Computed values

crystal, case, method, remark, mean Cu–Cl bond distance [Å], mean Ni–O bond distance [Å], mean Cu–N bond distance [Å], mean Cu–O bond distance [Å], ⟨d(Cu–Cu)⟩ for bridged pairs [Å], intermolecular d_min(Cl···H) [Å]
solid Cu4Ni2(dmae)4(acac)2(OH)2Cl4, "molecular crystal, space group P21/c, 2 formula units per primitive cell", rev-vdW-DF2, the crystal's electronic state is unsure, 2.251, 2.038, 2.039, 2.071, 2.912, 2.64